First-principles data

Cr$_2$FeCo$_3$Ga$_2$C$_2$ in No. 69; SevenNet-0 (machine-learned potential); ΔH$_f$ -0.13 eV atom⁻¹